Within r2SCAN, MgNa2O12Si5 pyroxene is found to have a Si 3p PDOS per atom integrated over occupied states of 0.9, a normalized first moment of the occupied Si 3p projected density of states about the VBM of -5.03 eV, an O 2p PDOS per atom integrated over occupied states of 5.2 and a normalized first moment of the occupied O 2p projected density of states about the VBM of -2.93 eV.